Simulation summary

According to PET-OMat-S (machine-learned potential), Ru$_{4}$Rh$_{2}$CoNiAl$_{8}$ (space group Cmmm, No. 65) has a mean atomic volume of 13.2 Å³ per atom. At the PBEsol level, a Zn-for-Co substitution in MnCoTe (space group F-43m, No. 216) (1 of 8 replaced) shows a cell parameter a of 5.846 Å, a mean distance between the dopant and its 8 nearest neighbours of 2.654 Å and a volume change per atom of 4.013 %. At the rVV10 level, a (100) slab of TiO$_{2}$ (≈14 Å thick, O → S substitution at the outermost O sites) shows an ionisation energy of 6.37 eV. At the PBE level, neutral antisite As on the Ga sublattice in GaAs (periodic cell with 54 atoms) shows an average outward displacement of the defect's nearest neighbors of 0.098 Å and a maximum host-atom displacement Δr$_{max}$ of 0.098 Å. According to B3LYP, Sc substituting for Al in AgAlS2 (space group P3m1) (1 in 9) has a calculated largest energy gap near the Fermi level of 3.216 eV and a calculated gap between the highest occupied and lowest unoccupied levels of 3.216 eV. In the lab, undoped AgAlS2 (chalcopyrite, I-42d) shows a band gap of 3.13 eV. At the PBE+D3(BJ) level, a neutral missing Mo atom (next to 6 Se) in WMoS$_{2}$Se$_{2}$ (space group P3m1, No. 156) (periodic cell with 36 atoms) (remark: doubtful) shows a net μ$_{spin}$ per cell of 0.220 Bohr magnetons and a highest spin moment of any atom of 0.024 Bohr magnetons. According to PBEsol, zinc-blende InSb (space group F-43m) has a cell parameter a of 6.526 Å. In the lab, it shows a = 6.48 Å (300 K). According to r2SCAN, a neutral missing Au atom in Na$_{2}$AuSn (space group F-43m, No. 216) (periodic cell with 32 atoms) has a density of electronic states g(E) within roughly 0.4 eV on either side of the Fermi level of 0.354 states/eV per atom. According to vdW-DF-cx, the (11-20) CuPt-ordered InGaSb$_{2}$ surface (film thickness 8.9 Å) has a calculated bandgap of 0.72 eV. As measured, bulk Ga0.5In0.5Sb (alloy, F-43m) has a band gap of 0.43 eV. According to HSEsol, Sc$_{2}$BiO$_{4}$Br (space group P4/mmm, No. 123) has a calculated smallest valence-to-conduction band gap at the same k-point of 3.494 eV. At the rSCAN level, neutral interstitial Li in MgZn$_{3}$O$_{4}$ (space group P3m1, No. 156) (32 atoms per supercell, pure elements as reference) (remark: doubtful: it includes the strain energy of another functional's geometry) shows an energy of formation of 0.13 eV. At the LDA level, the (11-20) surface of Li2Si (space group R-3m) (4.3 Å film) shows a work function of 3.24 eV. According to MACE-MPA-0 (machine-learned potential), a neutral missing Si atom (site 1 of 2) in TaSiC$_{2}$ (space group P3m1, No. 156) (32-atom supercell, +1.5% in-plane biaxial strain, (0001)-oriented in the ordered crystal's frame, pure-element reservoirs) has an energy of formation of 4.90 eV. According to BLYP+D3, Se substituting for N (site 2 of 4) in Ga5AlN4As2 (space group P3m1) (1 in 12) (remark: doubtful: it includes the strain energy of another functional's geometry) has a ΔE$_{sub}$ of 0.21 eV. According to LDA, the (010) Ta$_{2}$O$_{5}$ surface (space group Cmmm, No. 65) (film thickness 12.9 Å) has a mean distance to the closest neighbouring atom of 1.921 Å, a slab thickness d between the centres of the outermost atoms of 10.94 Å and a minimum nearest-neighbour distance of 1.872 Å. According to PBE, the (100) surface of SnSi2CGe2 (space group I-4m2) (3.7 Å film) (remark: doubtful) has a work function of 4.08 eV. According to PBE, the (10-10) SnGe surface (space group P6$_{3}$/mmc, No. 194) (film thickness 10.1 Å) (remark: doubtful: it includes the strain energy of another functional's geometry) has a surface energy of 0.33 J m-2. At the optB88-vdW level, the (001) orthorhombic FeTe$_{2}$ surface (film thickness 9.6 Å) shows a magnetic moment of 0.27 Bohr magnetons per atom. At the PBEsol level, BaZnF4 (space group Cmc21) shows a formation energy from the elements of -3.11 eV per atom. According to PBE, the (110) Ta$_{2}$NbC$_{2}$Si surface (space group I4mm, No. 107) (film thickness 8.7 Å) has a density of electronic states g(E) within roughly 0.2 eV on either side of the Fermi level of 0.377 states/eV per atom. At the PBEsol level, a S-for-Cl substitution in Rb$_{2}$ClI (space group P4/mmm, No. 123) (1 of 8 replaced) shows a cell parameter a of 4.149 Å, a unit cell dimension c of 8.184 Å, a mean distance between the dopant and its 8 nearest neighbours of 3.502 Å and a volume change per atom of 0.115 %. At the RPBE level, CdMgZnO3 (space group Cm) shows a m$_{e}$* of 0.21 m_0. At the PBE level, the (0001) hexagonal close-packed Rh surface (film thickness 6.5 Å) shows a density of electronic states g(E) within roughly 0.2 eV on either side of the Fermi level of 2.079 states/eV per atom. At the PBE level, an Al-for-vanadium substitution in VN (space group P6$_{3}$/mmc, No. 194) (1 of 18 replaced) shows a density of electronic states g(E) within roughly 0.4 eV on either side of the Fermi level of 0.552 states/eV per atom. According to PBE, the (100) GaAlN$_{2}$ surface (space group Pmn2$_{1}$, No. 31) (film thickness 7.9 Å) has a surface energy of 1.94 J m-2. According to PBEsol, a (110) slab of Cu (thickness ≈ 11 Å) has a density of electronic states g(E) within roughly 0.2 eV on either side of the Fermi level of 0.288 states/eV per atom. At the PBE level, the (110) ZrSiO$_{4}$ surface (space group F-43m, No. 216) (film thickness 8.8 Å) shows an electron affinity of 4.80 eV. According to PBEsol, Cd$_{2}$TeSe (space group P-4m2, No. 115) has a highest Γ-point phonon frequency of the simulation cell of 172.6 cm⁻¹ and a mixing enthalpy with respect to F-43m CdTe and F-43m CdSe of 14.27 meV per atom. At the LDA level, the (10-11) hcp Cd surface (film thickness 7.1 Å) (remark: doubtful: it includes the strain energy of another functional's geometry) shows a surface energy of 0.59 J m-2. Experiment gives Cd (phase not stated) a mean surface energy of 0.675 J/m² (563 to 573 K). According to PBEsol, the (110) surface of TaNbC2 (space group P4/mmm) (6.7 Å film) has a work function of 3.57 eV. According to PBEsol, Mg$_{3}$Ag$_{13}$ (space group P4mm, No. 99) has a cell parameter a of 4.064 Å and a unit cell dimension c of 16.31 Å. At the r2SCAN level, SiO$_{2}$ (space group C2, No. 5) shows a cell parameter a of 6.842 Å, a b lattice parameter of 7.628 Å, a unit cell dimension c of 6.760 Å and an angle between the a and c axes of the conventional cell of 103.0 degrees.